First-principles data

Within DFT-r2SCAN, Mg8Au2In (space group Imm2) is found to have a mean Mg Bader volume of 8.1 Å³, a mean Au Bader volume of 53.7 Å³ and a mean In Bader volume of 53.8 Å³. Within DFT-r2SCAN, ordered Mg0.5Zn0.5In (space group R-3m) is found to have a N(E_F) of 0.31 per eV per atom.